Computed values

Task: estimate the PBEsol result for the (100) surface of RbCl3 [P-1] (11.0 Å film).
Answer: ionization potential 6.82 eV

Task: estimate the LDA result for monoclinic MgCd<sub>2</sub>ZnTe<sub>4</sub> [Cm].
Answer: electron effective mass 0.08 m_e

Task: estimate the LDA result for a neutral P vacancy (site 3 of 7) in monoclinic Ga<sub>4</sub>Al<sub>4</sub>NP<sub>7</sub> [Cm] (32-atom cell, from the pure elements) (remark: doubtful: it includes the strain energy of another functional's geometry).
Answer: formation energy 3.15 eV

Task: estimate the HSEsol result for orthorhombic BaMgCdPAs [Cmc2<sub>1</sub>].
Answer: theoretical band gap 0.75 eV